An In atom (bonded to 5 O; to 6 O without the defect; 2.57 Å from the defect) at an O vacancy holding one H (charge -1; as H on metal; the missing O was bonded to 2 In and 2 Ga; nearest metals Ga at 1.8 Å, In at 2.3 Å, In at 2.6 Å, Ga at 3.4 Å and Ga at 3.5 Å) in amorphous In-Ga oxide (In:Ga = 3:1) was studied in HSE06 on r²SCAN geometries (remark: such values missed their lab check, which had only other elements; a learned potential made the glass; the structure isn't a minimum in HSE06; it may ionize in a larger cell; metals trap two of the electrons, and in HSE06 such forms are almost never as stable as charge +1; includes a lasting rearrangement of the glass; the sign means little, as η is near 1), where its ¹¹⁵In NQCC (C_Q) equals 223 MHz.